Compound & Symmetry & Case & Theory & Remark & ν$_{res}$, lowest resonant scattering frequency of phonons, sharp or broad, from phase shifts [THz] \\
\hline
indium gallium zinc oxide & #160 & vanadium-for-Zn substitution, ordered model, charge +3 & r²SCAN + T-matrix & not checked against measurements; the defect's scattering is probably a little low; a charged defect's resonance can depend on the cell's size; the real, disordered material conducts heat much less well & 2.0 \\
4H-silicon carbide & - & point defect $\mathrm{Co_{Si}}$, 4H polytype, hexagonal (h) Si site, charge +1 & HSE06 (partly with r²SCAN force constants) + T-matrix & not checked against measurements; the defect's scattering is probably a little low; a charged defect's resonance can depend on the cell's size; from a small supercell, whose images affect the defect strongly & 7.0 \\